DFT (r2SCAN) predicts that hexagonal carborundum (No. 186) (polytype 4H, tensile axis [0001], other σij = 0) has a shortest interatomic distance d(Si–C) at the highest stress for pairs that were neighbours before straining of 1.89 angstrom and a d_max(Si–C) at peak stress over pairs that are neighbors at zero strain of 2.24 angstrom.